Computed values

Q: What does rVV10 give for ordered PbBrI0.25Cl0.75 (space group #8) (remark: doubtful: the cell and its end members may not have kept one structure)?
A: The excess enthalpy over a mechanical mixture of P21/m PbBrI and P21/m PbBrCl is 25.77 meV atom⁻¹.